First-principles data

- ZnAlSbTe (R3m): r²SCAN+rVV10 computed bandgap energy 1.53 eV
- olivine-type Mg2SnSe4: HSE06 computed bandgap energy 2.37 eV
- AgHgZnInSeS3 (P1, No. 1): a learned potential, harmonic, on a structure that the potential relaxed and DFT didn't lowest Γ-point optical phonon frequency from a machine-learned potential (negative if imaginary) 32 1/cm, ML-potential frequency of the top Gamma-point phonon excluding the LO shift 333 1/cm, lowest vibrational wavenumber among modes that double the unit cell (machine-learned force field, negative when imaginary) 27 1/cm, frequency of the most unstable phonon mode with a machine-learned interatomic potential (negative, or 0 if all modes are stable) 0 1/cm, maximum phonon frequency (machine-learning potential) 351 1/cm, average vibrational frequency calculated with a machine-learned force field 171 1/cm
- scacchite (MnCl2): r²SCAN+U+rVV10 net magnetization 0.00 μB per atom
- Ba6SrZr(BO3)6 (R-3, No. 148): r²SCAN heat of formation -3.10 eV/atom
- Hf2BTe MAX phase: r²SCAN average volume per atom 18.7 Å^3/atom
- YAg3Pd3O8 (R-3m, No. 166): r²SCAN+rVV10 heat of formation -0.97 eV/atom
- Hf3C2N (C2/m, No. 12): r²SCAN net magnetization 0.00 μB per atom
- Mg3Zn(O2)4 (R-3): r²SCAN ε∞ (r2SCAN) 3.07
- TbScSe2 (C2/m): r²SCAN (remark: 4f levels left out) computed bandgap energy 0.00 eV
- (101) ScGeO surface (P4/nmm, No. 129): r²SCAN E_surf 0.87 J/m2
- BiThNSe2 (P4/nmm), temperature: 600, bands: hse06, carriers: electrons, doping: 19: AMSET without the carriers' screening of phonons (r²SCAN's bands fitted to HSE06's, with spin-orbit coupling) μe (AMSET, 600 K) 96 cm2/V·s, μe (AMSET, 600 K, second-best axis) 144 cm2/V·s, relative contribution of polar optical phonons to electron scattering in the pure crystal at 600 K 93 %, intrinsic electron–polar-phonon scattering rate at 600 K 120.1 per ps, electron mobility at n = 10¹⁹ cm⁻³ and 600 K (AMSET) 94 cm2/V·s, electrical conductivity σ calculated with AMSET for 10¹⁹ cm⁻³ electron doping at 600 K 164 S/cm